First-principles data

1. one V atom on free-standing monolayer 1H-MoSe2 with a vacancy of one Mo and three of its Se neighbours (cut from the upper face), where it lands from above, in a periodic sheet of 77 atoms: r2SCAN+rVV10 E_HOMO − E_vac (atom side) -5.38 eV, lowest unoccupied molecular orbital (LUMO) energy with respect to the vacuum on the atom's side of the sheet -4.82 eV
2. single Cs adatom on suspended monolayer 1H (trigonal prismatic) MoS2 with one Mo site occupied by Nb, relaxed adsorbed position, 81 atoms per periodic cell of the sheet: r2SCAN+rVV10 E_HOMO − E_vac (atom side) -4.88 eV, lowest unoccupied molecular orbital (LUMO) energy with respect to the vacuum on the atom's side of the sheet -3.13 eV
3. one Pt atom on free-standing pristine monolayer MoS2 in the 1H phase, under 6% biaxial tension, relaxed adsorbed position, 81 atoms per periodic cell of the sheet: HSE06+rVV10 on r2SCAN+rVV10 geometries E_HOMO − E_vac (atom side) -5.91 eV, lowest unoccupied molecular orbital (LUMO) energy with respect to the vacuum on the atom's side of the sheet -5.10 eV
4. isolated V atom on substrate-free 1T-PtS2 single layer with a cross-layer S vacancy pair on nearest-neighbour top and bottom sites, relaxed adsorbed position, 46 atoms per periodic cell of the sheet: HSE06+rVV10 on r2SCAN+rVV10 geometries E_HOMO − E_vac (atom side) -6.20 eV, lowest unoccupied molecular orbital (LUMO) energy with respect to the vacuum on the atom's side of the sheet -4.73 eV
5. lone zirconium adatom on suspended monolayer 1H-WS2 with one oxygen dopant replacing an S atom of the upper face, adsorbed state reached from the upper face, periodic substrate layer of 81 atoms: HSE06+rVV10 on r2SCAN+rVV10 geometries E_HOMO − E_vac (atom side) -4.25 eV, lowest unoccupied molecular orbital (LUMO) energy with respect to the vacuum on the atom's side of the sheet -3.51 eV
6. one Ga atom on free-standing monolayer 1T-HfSe2 with two Se vacancies, one in each face and as close as they can be, where it lands, in a periodic sheet of 46 atoms: HSE06+rVV10 on r2SCAN+rVV10 geometries (remark: the spin state depends on the k-mesh) E_HOMO − E_vac (atom side) -4.98 eV, lowest unoccupied molecular orbital (LUMO) energy with respect to the vacuum on the atom's side of the sheet -4.66 eV
7. one Sr atom on free-standing monolayer 1H-MoSe2 with O in place of one Se of the upper face, where it lands from above, in a periodic sheet of 81 atoms: HSE06+rVV10 on r2SCAN+rVV10 geometries E_HOMO − E_vac (atom side) -3.62 eV, lowest unoccupied molecular orbital (LUMO) energy with respect to the vacuum on the atom's side of the sheet -3.16 eV
8. one V atom on free-standing monolayer 1H-MoS2 with Re in place of one Mo, where it lands, in a periodic sheet of 81 atoms: HSE06+rVV10 on r2SCAN+rVV10 geometries E_HOMO − E_vac (atom side) -4.62 eV, lowest unoccupied molecular orbital (LUMO) energy with respect to the vacuum on the atom's side of the sheet -3.88 eV
9. one In atom on free-standing pristine monolayer 1H-MoS2, at 6% biaxial tension, where it lands, in a periodic sheet of 81 atoms: r2SCAN+rVV10 (remark: the spin state depends on the k-mesh) E_HOMO − E_vac (atom side) -5.04 eV, lowest unoccupied molecular orbital (LUMO) energy with respect to the vacuum on the atom's side of the sheet -4.89 eV
10. single In adatom on free-standing monolayer h-BN with one B monovacancy under 6% biaxial tensile strain, relaxed adsorbed position, 71 atoms per periodic cell of the sheet: r2SCAN+rVV10 E_HOMO − E_vac (atom side) -6.07 eV, lowest unoccupied molecular orbital (LUMO) energy with respect to the vacuum on the atom's side of the sheet -1.84 eV
11. single Ga adatom on suspended monolayer 1H (trigonal prismatic) MoS2 with one Mo site occupied by Re, relaxed adsorbed position, 81 atoms per periodic cell of the sheet: HSE06+rVV10 on r2SCAN+rVV10 geometries E_HOMO − E_vac (atom side) -4.78 eV, lowest unoccupied molecular orbital (LUMO) energy with respect to the vacuum on the atom's side of the sheet -3.99 eV
12. one Sc atom on a free-standing trigonal-prismatic (1H) MoTe2 monolayer missing one Te atom from its upper face, adsorbed state reached from the upper face, periodic substrate layer of 62 atoms: HSE06+rVV10 on r2SCAN+rVV10 geometries E_HOMO − E_vac (atom side) -4.88 eV, lowest unoccupied molecular orbital (LUMO) energy with respect to the vacuum on the atom's side of the sheet -3.93 eV
13. single Sn atom on unsupported 1H-phase WS2 monolayer with a pore left by removing one W and its full shell of six S, relaxed adsorbed position, 74 atoms per periodic cell of the sheet: HSE06+rVV10 on r2SCAN+rVV10 geometries E_HOMO − E_vac (atom side) -6.06 eV, lowest unoccupied molecular orbital (LUMO) energy with respect to the vacuum on the atom's side of the sheet -5.16 eV